1. Co2NiPt7Pd2 (space group I4mm, tetragonal): DFT-PBEsol V/N 13.9 Å3/atom
2. Cd2In2O5 (11-20) (space group R3m, rhombohedral), 3.5 Å thin film: vdW-DF2 (remark: doubtful: it includes the strain energy of another functional's geometry) specific surface energy 0.75 J m⁻²
3. Nb3AlC (space group Cmcm): DFT-PBEsol calculated bandgap 0.00 eV
4. Ag4In (space group I4/m, tetragonal): PET-MAD-S 1.6 (machine-learned potential) elastic tensor component C44 35.42 GPa, ν_H 0.369
5. Hf2ZrN2 (space group R3m, rhombohedral): vdW-DF-cx density of electronic states g(E) within roughly 0.2 eV on either side of the Fermi level 0.691 states/eV per atom
6. AgHg2AlS4 (100) (space group I-42m, tetragonal), 11.5 Å thin film: DFT (LDA) electron affinity 5.22 eV
7. ZrAuZn2 (space group F-43m), Ni substituting for Zn (next to 4 Au and 4 Zn), 1 in 16: MACE-MPA-0 (machine-learned potential) ΔE_sub 0.15 eV
8. L12 TaCo3 (space group Pm-3m, cubic), Zr_Co, substituted fraction x = 1/24: SevenNet-0 (machine-learned potential) ΔE_sub 0.68 eV
9. Ti4Pd4Zn (space group I4/mmm, tetragonal), Va_Ti^0, pure-element reservoirs, 27-atom supercell: PET-OMAD-S (machine-learned potential) defect formation enthalpy ΔH_f 2.08 eV
10. VMoF6 (space group R-3, rhombohedral), Va_Mo^0, pure-element reservoirs, 32-atom supercell: DFT (LDA) (remark: doubtful: it includes the strain energy of another functional's geometry) defect formation enthalpy ΔH_f 0.58 eV
11. Nb2Rh3Zn (space group P4/mmm, tetragonal): DFT-PBEsol compression modulus 225 GPa
12. MgSc4Zr (space group P4/mmm): DFT-PBEsol elastic tensor component C33 80.25 GPa, elastic tensor component C44 51.49 GPa, ν_H 0.274, polycrystalline longitudinal elastic wave velocity v_l 5.347 km/s, isotropic aggregate V_S 2.986 km/s, θ_D from elastic constants 347.9 K
13. In4Ga3AlSe8 (space group P-42m, tetragonal), Va_Se^0 (next to 1 Al and 1 Ga), 32-atom host supercell: DFT-r2SCAN density of electronic states g(E) within roughly 0.4 eV on either side of the Fermi level 0.135 states/eV per atom
14. Mn2ZrGe2 (100) (space group I4/mmm, tetragonal), 5.6 Å thin film: DFT-PBEsol magnetic moment 0.89 μB per atom
15. Y2PdAs2 (10-10) (space group P6_3mc, hexagonal), 14.7 Å thin film: DFT-HSE06 (remark: doubtful: it includes the strain energy of another functional's geometry) specific surface energy 1.59 J m⁻²
16. Ga4Al4N7P (space group Cm, monoclinic), Va_N^0 (site 4 of 7), 32-atom host supercell: DFT-r2SCAN average outward relaxation of the first-neighbor shell around the defect -0.004 Å, largest atomic shift in the host crystal 0.240 Å